We ran G₀W₀@r²SCAN (with r²SCAN's spin-orbit coupling added) on tetragonal B4AsP3 (space group I-42m) and found that its theoretical minimum direct band gap (G0W0+SOC) is 2.22 eV and its theoretical difference between the direct and fundamental band gaps (G0W0+SOC) is 0.16 eV.

We ran G₀W₀@r²SCAN (with r²SCAN's spin-orbit coupling added) on Hg2GeTe4 (space group P212121) and found that its theoretical minimum direct band gap (G0W0+SOC) is 0.58 eV and its theoretical difference between the direct and fundamental band gaps (G0W0+SOC) is 0.00 eV.

We ran G₀W₀@r²SCAN on rhombohedral CoSc(BO3)2 (space group R-3) and found that its theoretical minimum direct band gap (G0W0+SOC) is 3.54 eV and its theoretical difference between the direct and fundamental band gaps (G0W0+SOC) is 0.12 eV.

When tetragonal lithium iodide (space group P4/nmm) is calculated with G₀W₀@r²SCAN (with r²SCAN's spin-orbit coupling added), the theoretical minimum direct band gap (G0W0+SOC) is 6.35 eV and the theoretical difference between the direct and fundamental band gaps (G0W0+SOC) is 0.00 eV.